Simulation summary

A neutral O interstitial in hexagonal LaH3O3 in P63/m (28-atom cell, from the pure elements) was studied in DFT-r2SCAN, where its defect formation enthalpy ΔHf equals 0.69 eV.
Within DFT-PBEsol, Ag(Pd)[0] (next to 4 Ag, 2 Bi and 6 Pd) in Pd5Ag2Bi in C2/m (32-atom cell, from the pure elements) is found to have a defect formation enthalpy ΔHf of 0.35 eV.
Within DFT-HSE06, a neutral In vacancy in ScInTe2 in R3m (28-atom cell, from the pure elements) (remark: doubtful: it includes the strain energy of another functional's geometry) is found to have a defect formation enthalpy ΔHf of 0.22 eV.
N(i)[0] in La2ScTe2S2 in I4/mmm (35-atom cell, from the pure elements) was studied in PET-MAD-S 1.6 (machine-learned potential), where its defect formation enthalpy ΔHf equals -1.74 eV.
Within AM05, Sb(i)[0] in InGa5Sb6 in R3 (24-atom cell, from the pure elements) (remark: doubtful: it includes the strain energy of another functional's geometry) is found to have a defect formation enthalpy ΔHf of 2.44 eV.
A neutral Pd vacancy (site 3 of 3) in Sc6Pd5In in C2/m (24-atom cell, from the pure elements) was studied in r2SCAN+SOC (remark: doubtful: it includes the strain energy of another functional's geometry), where its defect formation enthalpy ΔHf equals 2.24 eV.
A neutral Zr interstitial in Zr4O in R-3 (30-atom cell, Zr-rich) was studied in DFT-r2SCAN, where its defect formation enthalpy ΔHf equals 3.07 eV.
Within DFT-HSE06, V(O)[0] (site 1 of 4) in PdCuP2O7 in C2 (33-atom cell, from the pure elements) (remark: not the ground state; doubtful: it includes the strain energy of another functional's geometry) is found to have a defect formation enthalpy ΔHf of 3.87 eV.
Within r2SCAN+D4, a neutral Si vacancy in Cu5Si in P-62m (36-atom cell, Si-rich) is found to have a defect formation enthalpy ΔHf of 1.58 eV.
V(In)[0] (site 1 of 2) in RbScIn2Cl6 in R3 (30-atom cell, from the pure elements) was studied in N12 (remark: doubtful: it includes the strain energy of another functional's geometry), where its defect formation enthalpy ΔHf equals 0.67 eV.
Within DFT-PBEsol, V(Mo)[0] (site 3 of 4) in W11Mo5 in Pm (32-atom cell, W-rich) is found to have a defect formation enthalpy ΔHf of 3.39 eV.
A neutral Zn-on-In antisite in ZrRhZnIn in F-43m (32-atom cell, from the pure elements) was studied in AM05 (remark: doubtful: it includes the strain energy of another functional's geometry), where its defect formation enthalpy ΔHf equals 0.37 eV.
V(N)[0] in In3GaN2As2 in Cmm2 (32-atom cell, from the pure elements) was studied in DFT-PBEsol, where its defect formation enthalpy ΔHf equals 0.33 eV.
Within DFT-PBEsol, V(Sc)[0] in MgY3Sc3Se8 in R-3m (30-atom cell, from the pure elements) is found to have a defect formation enthalpy ΔHf of 1.78 eV.
Within DFT-PBEsol, a neutral Sb vacancy (site 1 of 2) in In5As2Sb3 in C2/m (30-atom cell, from the pure elements) is found to have a defect formation enthalpy ΔHf of 0.41 eV.
V(Ru)[0] in LaRuSn in C2/m (36-atom cell, from the pure elements) was studied in MACE-MPA-0 (machine-learned potential), where its defect formation enthalpy ΔHf equals 0.32 eV.